Q: What does DFT (PBEsol) give for AuGaSn [F-43m] (on the lattice of NiGaSn)?
A: The calculated band gap is 0.00 eV.